Simulation summary

| compound | symmetry | method | result |
|---|---|---|---|
| Al1 Be1 Ni2 | Fm-3m | GGA-PBEsol | DOS near EF (about ±0.4 eV) 0.500 states/eV per atom; GH 57.75 GPa; polycrystalline Young's modulus (Hill) 156.5 GPa; highest Γ-point phonon frequency of the simulation cell 406.1 cm-1; alloy formation enthalpy from the Pm-3m parent compounds BeNi and AlNi 58.25 meV per atom; ν_VRH 0.355 |
| tetragonal titanium(II) hydride | - | GGA-PBEsol | DOS near EF (about ±0.4 eV) 0.388 states/eV per atom |